Calculated properties

We ran ωB97X-D3(BJ) on the post-reaction complex for the gas-phase ligand metathesis InCl3 + BH3 → InHCl2 + BH2Cl (singlet) and found that its d(In–Cl) for the bond broken by the reaction is 2.50 Å, its Mayer bond order of the reaction's scissile In–Cl bond is 0.49, its d(B–H) for the bond broken by the reaction is 3.88 Å, its Mayer bond order of the reaction's scissile B–H bond is 0.00, its r(In–H) for the bond made in the reaction is 1.69 Å and its Mayer bond index of the In-H bond that the reaction creates is 0.95. We ran HSE06 on r2SCAN geometries on an H atom (neighbours Ga at 1.65 Å (which has 3 O), Zn at 1.75 Å (3 O); nearest O at 2.78 and 2.82 Å) at an O vacancy holding one H (charge +1; as H on metal; the missing O was bonded to 2 Ga and 1 Zn; nearest metals Ga at 1.8 Å, Zn at 1.8 Å, Ga at 2.9 Å, Zn at 3.8 Å and Ga at 3.9 Å) in amorphous InGaZnO4 (remark: such values missed their lab check, which had only other elements; a learned potential made the glass) and found that its ²H C_Q is 0.072 MHz and its asymmetry parameter of the nuclear quadrupole interaction is 0.29.